formula & case & method & remark & result \\
\hline
OH-terminated amorphous SiO₂ (4.1 OH nm⁻²) & reaction O-H* + SiH2(NHtBu)2 → O-SiH(NHtBu)2* + H2 (first ligand exchange), simulation box cross-sectional area: 1.45 nm2 & HSE06-D3(BJ)//r2SCAN+rVV10 & r2SCAN+rVV10 missed its lab check on barriers; one patch of a glass that a learned potential made & activation energy from the adsorbed state 1.77 eV; energy of the transition state with respect to the infinitely separated reactants 0.41 eV; reverse activation barrier E_a,r with respect to the adsorbed products 2.45 eV; overall barrier for reaction and desorption, taken as the largest uphill energy difference from any earlier to any later state 1.77 eV \\
otherwise H-covered Si(001)-2×1 with rebonded SB steps & reaction SiHCl3(g) → SiHCl2* + Cl* (dissociative adsorption) at the two atoms of the upper terrace's last dimer (bare Si and bare Si), 4.73 nm² cell & HSE06-D3(BJ)//r2SCAN+rVV10 & r2SCAN+rVV10 missed its lab check on barriers; a bare dimer is flat rather than buckled in some state & activation energy from the adsorbed state 0.23 eV; TS energy vs. separated reactants -0.27 eV; reverse activation energy 2.26 eV; E_a,overall (largest energy increase from any state to a later one) 0.23 eV \\